DFT results

* WMoSe4, sheet: DFT-PBE electron band mass 0.51 m_e
* ordered Ga₀.₂₅Al₀.₇₅N (P4̄3m), +5.4% shear strain between [001] and [110]: DFT-PBEsol electron band mass 0.42 m_e
* LiAgCl₂ (Pmn2₁): DFT-PBEsol electron band mass 0.43 m_e
* MgZn3SnO6 (R3m), +1% uniaxial strain along [1-100]: DFT-PBE (remark: doubtful: the gap is so narrow that the bands may be inverted) electron band mass 0.13 m_e
* alpha-quartz SiO₂, +2% uniaxial strain along [11-20], other dimensions held: DFT-PBE electron band mass 0.59 m_e [experiment: SiO2 (amorphous): electron mass = 0.5 m_e (film, tunnelling effective mass, thermally grown thin oxide, Fowler-Nordheim tunnelling)]
* Al₂B₂N₃As (Pmm2), on the lattice of Al2B2N3P: DFT (LDA) electron band mass 0.31 m_e
* AlB₃N₄ (Pmm2), at 1 GPa: GFN1-xTB (tight binding) electron band mass 1.31 m_e
* ordered MoS₁.₅Se₀.₅ (P3m1), -1% uniaxial strain along [0001]: PBE+D3(BJ) electron band mass 0.57 m_e